| Formula | System | Functional | Result |
|---|---|---|---|
| product complex for the gas-phase protonolysis reaction SiH3N(CH3)2 + H2O2 → SiH3OOH + HN(CH3)2 | singlet state | ωB97X-D3(BJ) | d(H–N) for the bond formed by the reaction 1.01 angstrom; H-N MBO (bond formed on reaction) 0.97 |
| product complex of the gas-phase protolysis Mo((CH3)3CN)2(N(CH3)2)2 + N2H4 → Mo((CH3)3CN)2(N(CH3)2)(NH2NH) + HN(CH3)2 | singlet state | ωB97X-D3(BJ) | d(H–N) for the bond formed by the reaction 1.02 angstrom; H-N MBO (bond formed on reaction) 0.92 |
| transition state of the gas-phase addition W((CH3)3CN)2(N(CH3)2)2 + N2H4 → W((CH3)3CNH)((CH3)3CN)(N(CH3)2)2(NH2NH) | singlet-state reaction | ωB97X-D3(BJ) | length of the breaking H–N bond 1.34 angstrom; order of the breaking hydrogen-nitrogen bond from Mayer analysis 0.41; bond-forming W···N distance 2.35 angstrom; MBO(W···N) for the bond being formed 0.52; bond-forming H···N distance 1.24 angstrom; MBO(H···N) for the bond being formed 0.48 |
| transition state of the gas-phase protolysis Nb((CH3)3CN)(N(CH3)2)3 + H2O2 → Nb((CH3)3CN)(N(CH3)2)2(OOH) + HN(CH3)2 | singlet-state reaction | ωB97X-D3(BJ) | bond-forming H···N distance 1.23 angstrom; MBO(H···N) for the bond being formed 0.51 |